Computed values

PuTlNaBr₆ (space group P3̄1c) | r2SCAN+U | minimum plutonium–bromine bond distance d_min: 2.77 Å | minimum sodium–bromine bond distance d_min: 2.97 Å | minimum thallium–bromine bond distance d_min: 3.31 Å
B2 CuTi | DFT (r2SCAN) | minimum titanium–copper bond distance d_min: 2.65 Å
NpNaRb₂Cl₆ (space group P2₁/c) | r2SCAN+rVV10 | minimum sodium–chlorine bond distance d_min: 2.73 Å | minimum neptunium–chlorine bond distance d_min: 2.73 Å | minimum rubidium–chlorine bond distance d_min: 3.28 Å
CoHoSi₂ (space group Cmcm) | DFT (r2SCAN) | minimum cobalt–silicon bond distance d_min: 2.20 Å | minimum holmium–silicon bond distance d_min: 3.00 Å
Sr₅Ba₆ (space group Immm) | DFT (r2SCAN) | minimum barium–strontium bond distance d_min: 4.17 Å | shortest Ba–Ba bond length: 4.23 Å | shortest Sr–Sr bond length: 4.29 Å
C₂₀H₁₂Cd₃N₁₄S₆ (space group P1̄) | r2SCAN+rVV10 | minimum carbon–hydrogen bond distance d_min: 1.08 Å | minimum carbon–nitrogen bond distance d_min: 1.17 Å | shortest N–N bond length: 1.36 Å | minimum carbon–sulfur bond distance d_min: 1.63 Å | minimum cadmium–nitrogen bond distance d_min: 2.23 Å
CeSr₂LiTe₄ (space group P2/m) | r2SCAN+rVV10 | minimum lithium–tellurium bond distance d_min: 3.13 Å | minimum cerium–tellurium bond distance d_min: 3.16 Å | minimum strontium–tellurium bond distance d_min: 3.29 Å
SnSr₆Si₂ (space group Immm) | DFT (r2SCAN) | shortest Si–Si bond length: 2.48 Å | minimum strontium–silicon bond distance d_min: 3.15 Å | minimum strontium–tin bond distance d_min: 3.49 Å
C₁₆H₂₂Br₂N₂ (space group P1̄) | r2SCAN+rVV10 | minimum carbon–hydrogen bond distance d_min: 1.08 Å | minimum carbon–nitrogen bond distance d_min: 1.35 Å | minimum hydrogen–bromine bond distance d_min: 2.72 Å
lorandite (TlAsS₂) | r2SCAN+rVV10 | minimum arsenic–sulfur bond distance d_min: 2.18 Å | minimum thallium–sulfur bond distance d_min: 2.94 Å
Cu₆Pd₅Co (space group Immm) | DFT (r2SCAN) | minimum cobalt–copper bond distance d_min: 2.51 Å | minimum palladium–copper bond distance d_min: 2.55 Å
LaPrO2Br2 (space group P4mm) | r2SCAN+rVV10 | minimum lanthanum–oxygen bond distance d_min: 2.38 Å | minimum praseodymium–oxygen bond distance d_min: 2.38 Å | minimum praseodymium–bromine bond distance d_min: 3.26 Å | minimum lanthanum–bromine bond distance d_min: 3.29 Å
Al₂GaZn₈ (space group C2/m) | DFT (r2SCAN) | shortest Zn–Zn bond length: 2.70 Å | minimum zinc–aluminum bond distance d_min: 2.73 Å | minimum zinc–gallium bond distance d_min: 2.76 Å
BaMnS₂O₈ (space group C2/m) | r2SCAN+U | minimum sulfur–oxygen bond distance d_min: 1.46 Å | minimum manganese–oxygen bond distance d_min: 2.11 Å | minimum barium–oxygen bond distance d_min: 2.74 Å
BiAu₆Ag (space group P4/mmm) | DFT (r2SCAN) | minimum silver–gold bond distance d_min: 2.89 Å | shortest Au–Au bond length: 2.89 Å | minimum gold–bismuth bond distance d_min: 3.01 Å
CuAgZn6 (space group P-6m2) | DFT (r2SCAN) | minimum copper–zinc bond distance d_min: 2.65 Å | shortest Zn–Zn bond length: 2.66 Å | minimum silver–zinc bond distance d_min: 2.70 Å
Ba2Ag3AuIn4 (space group P-4m2) | DFT (r2SCAN) | minimum silver–indium bond distance d_min: 2.78 Å | minimum gold–indium bond distance d_min: 2.78 Å | minimum barium–silver bond distance d_min: 3.69 Å
Cu₆Hf₂Y (space group P6/mmm) | DFT (r2SCAN) | shortest Cu–Cu bond length: 2.38 Å | minimum hafnium–copper bond distance d_min: 2.86 Å | minimum yttrium–copper bond distance d_min: 2.90 Å
UFeTlSe₃ (space group Cmcm) | r2SCAN+rVV10 | minimum iron–selenium bond distance d_min: 2.43 Å | minimum uranium–selenium bond distance d_min: 2.84 Å | minimum thallium–selenium bond distance d_min: 3.31 Å
CuGd₂FrS₄ (space group Cmcm) | r2SCAN+rVV10 | minimum copper–sulfur bond distance d_min: 2.33 Å | minimum gadolinium–sulfur bond distance d_min: 2.72 Å | minimum francium–sulfur bond distance d_min: 3.38 Å
LaNi4Ga6 (space group P-6m2) | DFT (r2SCAN) | minimum nickel–gallium bond distance d_min: 2.41 Å | minimum lanthanum–gallium bond distance d_min: 3.13 Å
Mg2ZnAsN (space group P4/mmm) | DFT (r2SCAN) | minimum zinc–nitrogen bond distance d_min: 2.00 Å | minimum magnesium–nitrogen bond distance d_min: 2.13 Å | minimum magnesium–arsenic bond distance d_min: 2.92 Å
RbCdZrF7 (space group Cmcm) | DFT (r2SCAN) | minimum zirconium–fluorine bond distance d_min: 2.02 Å | minimum cadmium–fluorine bond distance d_min: 2.24 Å | minimum rubidium–fluorine bond distance d_min: 2.96 Å
Nb₂CoSr₃O₉ (space group C2/m) | r2SCAN+U | minimum niobium–oxygen bond distance d_min: 1.91 Å | minimum cobalt–oxygen bond distance d_min: 2.05 Å | minimum strontium–oxygen bond distance d_min: 2.80 Å
Ca3ScAu4 (space group P4/mmm) | DFT (r2SCAN) | minimum scandium–gold bond distance d_min: 2.91 Å | minimum calcium–gold bond distance d_min: 3.09 Å
Al₆GaSc (space group Cmmm) | DFT (r2SCAN) | shortest Al–Al bond length: 2.57 Å | minimum gallium–aluminum bond distance d_min: 2.69 Å | minimum scandium–aluminum bond distance d_min: 2.81 Å
Zn₂BaAs₂ (space group Fddd) | r2SCAN+rVV10 | minimum zinc–arsenic bond distance d_min: 2.50 Å | minimum barium–arsenic bond distance d_min: 3.30 Å
LaYAs2 (space group P4/mmm) | r2SCAN+rVV10 | minimum lanthanum–arsenic bond distance d_min: 3.00 Å | minimum yttrium–arsenic bond distance d_min: 3.00 Å
AuHF₆ (space group C2) | r2SCAN+rVV10 | minimum hydrogen–fluorine bond distance d_min: 1.15 Å | minimum gold–fluorine bond distance d_min: 1.87 Å
RhCaBa₂ (space group Immm) | r2SCAN+rVV10 | minimum calcium–rhodium bond distance d_min: 2.85 Å | minimum barium–rhodium bond distance d_min: 3.00 Å
NpLi₇O₆ (space group R3) | r2SCAN+U | minimum lithium–oxygen bond distance d_min: 1.86 Å | minimum neptunium–oxygen bond distance d_min: 2.13 Å
CrW₂V (space group Fm3̄m) | DFT (r2SCAN) | minimum vanadium–tungsten bond distance d_min: 2.63 Å | minimum tungsten–chromium bond distance d_min: 2.63 Å